Simulation summary

LaCoNiAs2 [I-4m2], -2% uniaxial strain along [001]
functional: DFT-HSE06
magnetic moment per atom: 0.42 μB per atom